DFT results

* Al(N(CH3)2)2 adsorbed on Al-terminated θ-CuAl2(001): rev-vdW-DF2 minimum Al-Al bond length between adsorbate and surface 2.52 angstrom, nearest-neighbour N_ads–Al_surf distance 2.10 angstrom, internal Al-N bond length of the adsorbate 1.99 angstrom, internal C-N bond length of the adsorbate 1.48 angstrom
* AlH2(CH3)* on Al/Sc-terminated Al3Sc(111): rev-vdW-DF2 (remark: some starts fell apart, so it may be short-lived) minimum Al-Al bond length between adsorbate and surface 2.66 angstrom, nearest-neighbour Al_ads–Sc_surf distance 2.69 angstrom, nearest-neighbour H_ads–Sc_surf distance 2.05 angstrom, nearest-neighbour H_ads–Al_surf distance 1.86 angstrom, internal Al-C bond length of the adsorbate 1.95 angstrom, internal C-H bond length of the adsorbate 1.10 angstrom
* Al(CH3)3Cl adsorbed on Al-terminated RuAl(100): rev-vdW-DF2 (remark: an adsorbate has partly split) minimum Al-Al bond length between adsorbate and surface 2.59 angstrom, nearest-neighbour Al_ads–Ru_surf distance 2.67 angstrom, nearest-neighbour C_ads–Al_surf distance 2.17 angstrom, nearest-neighbour Cl_ads–Al_surf distance 2.28 angstrom, maximum Al-C bond length within the adsorbate 2.26 angstrom, internal Al-Cl bond length of the adsorbate 2.80 angstrom